{"formula": "vacant O site with 2 N occupying 2 adjacent O sites, near the amorphous HfO2/amorphous SiO2 interface", "case": "1.2 Å into the amorphous HfO2 from interface 1", "xc": "HSE06 hybrid DFT", "remark": "one site in one model; a metastable level; involves a charge at which two N have bonded as N2 or its anion; a nearby site is lower; a lower state of another sort isn't counted; the defect moves or rebonds away from this site; includes a wider rearrangement of the stack; an unsure charge correction; this method missed its lab check", "Et − Ev (+4/+3), a-HfO2 [eV]": 2.65}